1. a-SiO₂ slab with 4.1 surface OH per nm², tetrakis(dimethylamido)hafnium adsorbed on a full inhibitor layer of trimethoxy(propyl)silane (bound by Si(nPr)(OMe)3 + H* → SiC5H13O2* + CH4O; 2.8 per nm²), cell footprint 1.45 nm², gas pressure set to 10 Pa: transition-state theory on r2SCAN+rVV10 (remark: not checked against measurements; one patch of a glass that a learned potential made; the slab has a lower form; with estimated vibrations) base-10 logarithm of the equilibrium fractional coverage of the intact adsorbate at 250 °C, without reactions -9.5
2. InGaZnO₄ (amorphous, bare surface), surface In atom (bonded to 4 O, and to F of the adsorbate; 1.0 Å below the adsorbate-free surface's top heavy atom) beside intact adsorbed XeF2, adsorbed at an areal density of 0.86/nm²: PBEsol ΔSCF on r2SCAN+rVV10 geometries (remark: its lab check passed, but had no case like this; one small patch, and a learned potential made the glass; its calibration, in a metal, may not carry over; at best metastable, as a reacted form is lower) BE(In 3d5/2) relative to E_vac of the surface prior to adsorption (single-line experimental calibration) 450.02 eV
3. a-HfO₂ slab with 6.7 surface OH per nm², tetrakis(dimethylamido)hafnium adsorbed on a full inhibitor layer of (dimethylamino)trimethylsilane (bound by SiMe3(NMe2) + H* → SiC3H9* + C2H7N; 2.5 per nm²), 1.19 nm² surface unit cell: r2SCAN+rVV10 (remark: not checked against measurements; one patch of a glass that a learned potential made) molecular E_ads, negative for exothermic adsorption -0.94 eV
4. reaction Al(N(CH3)2)(CH3)2* → Al(CH3)2* + N(CH3)2* on Mo(111): rev-vdW-DF2 (remark: this method missed its lab check; only an estimate, as no saddle converged) ETS − EIS, with the adsorbed reactant as initial state 0.53 eV, ETS relative to the gas-phase reactant -3.03 eV
5. NiAl(110) (clean surface), Cl atom (in Cl5Si2; bonded to Si; one of 5 alike) of reacted Si2Cl6 (split into Cl5Si2 (on Ni) and Cl (on Al and Ni)), adsorbed at an areal density of 1.08/nm²: RPBE ΔSCF on r2SCAN+rVV10 geometries (remark: its lab check passed, but had no case like this; other products may be lower) Cl 2p3/2 core-electron binding energy (CEBE) from EF on a scale anchored to one measured line 199.74 eV
6. Si₃N₄ on the polar planes of GaN, N atom (bonded to 3 Si at 1.64 to 1.80 Å; 2.9 Å from the defect's centre; 4.3 Å into the amorphous Si3N4 from the interface at the Ga face (0001) of GaN) at an N vacancy (charge +1; 5.1 Å into the amorphous Si3N4 from the interface at the Ga face (0001) of GaN) in a stack: PBEsol ΔSCF on HSE06 geometries (remark: atoms' shifts narrowly missed their lab check; one small model of the interface; includes a wider rearrangement of the stack; atoms move off their sites; includes this model's interface dipole; not converged with the cell's size) N 1s XPS peak shift towards higher binding energy from the mean peak position inside defect-free GaN 0.65 eV, initial-state contribution to the N 1s core-level shift relative to the mean line position inside defect-free GaN -0.02 eV
7. a-InGaZnO (In:Ga:Zn = 10:1:1), In atom (bonded to 6 O; 3.69 Å from the defect) at interstitial H (charge -1; as a hydroxyl; nearest metals In at 2.6 Å, Ga at 2.7 Å, In at 2.7 Å, In at 3.1 Å and Zn at 3.2 Å): DFT-r2SCAN (remark: such values missed their lab check, which had only other elements; a learned potential made the glass; metals trap two of the electrons, and in HSE06 such forms are almost never as stable as charge +1; includes a lasting rearrangement of the glass) ¹¹⁵In NMR quadrupolar coupling parameter C_Q 127 MHz, asymmetry parameter η of the electric field gradient tensor 0.50
8. SiMe3(NEt2) adsorbed on TiN(111), with a full layer of O in the places of the next N, 1.08 intact molecules per nm²: rev-vdW-DF2 (remark: not checked against measurements; an idealized termination; a bond of the surface opens) E_slab+ads − E_slab − E_ads,free -1.07 eV
9. Cu(111)/Ir(111) interface between fcc Cu and fcc Ir, lowest in energy among 3 small supercells, in bottom-up order, commensurate at 13:12 surface cells, at most 1.7% strain, 16° relative rotation of close-packed rows, roughly 50% of atoms randomly interchanged between the two interfacial monolayers: DFT-r2SCAN (remark: the mixing is imposed, and needn't be stable) shortest Cu–Ir bond length at the Cu(bottom)/Ir(top) interface 2.42 Å
10. Si(100)-(2×1), with one OH and one H on each dimer, and every OH on the same side of the row, after replacing 0.8 OH per nm² by Cl, 1.18 nm² cell: RPBE//r2SCAN+rVV10 (remark: r2SCAN+rVV10 missed its lab check on level shifts) change in the vacuum level from the unmodified surface, with potentials aligned deep in the slab 0.38 eV
11. gaseous SiH3CH2SiH2Me⁺, doublet, cation of: 1,3-disilabutane: ωB97X-D3(BJ) Hirshfeld spin population on the CH₂ group 0.52, Hirshfeld spin population on the SiH₃ group 0.21
12. Hf₀.₅Zr₀.₅O₂ in the tetragonal P42/nmc structure with Sc replacing 12.5% of the cations, charge-balanced by vacancies on 3.12% of the O sites, coherent with the (111) plane of the polar phase at +2% biaxial strain, in its own most stable orientation, one SQS supercell (Hf₁₄Zr₁₄Sc₄O₆₂): DFT-PBEsol (remark: not checked against measurements; the tetragonal cell is distorted, and is tetragonal only on average) ε∞ (mean) 5.21